Computed values

Formula  Symmetry  System  Theory  Remark  Result  experiment
orthorhombic LiSiNO  Pca2_1, #29  neutral O self-interstitial (O(i)), 32-atom supercell, elemental reference states  PW91  doubtful: it includes the strain energy of another functional's geometry  formation energy 1.35 eV  -
In2Ga2AlP5  Imm2  -  PET-OMat-S (machine-learned potential)  -  volume 23.0 Å³/atom  -
orthorhombic TiGe3O8  Imm2, #44  -  DFT-LDA  -  volume 10.8 Å³/atom  -
Al2PAs  P-4m2  neutral H interstitial, 32-atom cell, from the pure elements  DFT (PBEsol)  -  formation energy 1.81 eV  -
tetragonal NiIn2 (101) surface  I4/mcm, #140  film thickness 10.5 Å  DFT (PBE)  doubtful  density of states within about 0.2 eV of the Fermi level 0.559 states/eV per atom  -
monoclinic GaAl2N3  Cm, #8  neutral N monovacancy (V(N)) (site 6 of 6), 24-atom supercell, elemental reference states  DFT (PBE)  -  formation energy 5.04 eV  -
monoclinic HfPtS4  P2/m, #10  nanosheet, layer number N = 1  HSE06 hybrid DFT  doubtful: the cell's symmetry or starting geometry may have kept it from a lower structure  electron affinity 4.92 eV  -
α-quartz GeO2  P3221  (0001) surface, 5.7 Å film  HSE06@PBE  -  ionization potential 9.52 eV  -
ThCr2Si2-type SrCo2P2 (101) surface  -  film thickness 3.5 Å  DFT-LDA  -  magnetic moment 0.29 μB/atom  -
HfPtS2Se2  Pm  sheet, 2 layers  PBE0@PBE  -  calculated smallest direct gap 2.038 eV  -
4H-SiC (10-10) surface  P6_3mc, #186  d_slab = 10.7 Å, hydrogen termination  HSE06@PBE  -  calculated smallest direct gap 3.577 eV  bulk SiC (cubic, F-43m): smallest direct gap = 6.0 eV (300 K)
Sc2Ge2S5  P-3m1  sheet, 1 layer  PET-OMat-S (machine-learned potential)  doubtful: it includes the strain energy of another functional's geometry  formation energy -1.10 eV/atom  -
tetragonal ordered Mg0.2Zn0.8O  I-4, #82  -  MACE-MPA-0 (machine-learned potential)  -  formation energy -1.81 eV/atom  -
α-PbF2  Pnma  (001) surface, 7.8 Å film  DFT (PBE)  -  mean distance to the nearest neighbour 2.378 Å; distance between the film's outermost nuclei 6.006 Å; shortest distance between two atoms 2.273 Å  -
tetragonal ordered NaAgSe0.5Te0.5  P4mm, #99  -  DFT (PBE)  -  volume 24.1 Å³/atom  -
D03 TaW3 (110) surface  -  film thickness 6.7 Å  DFT (PBEsol)  -  work function 4.91 eV  -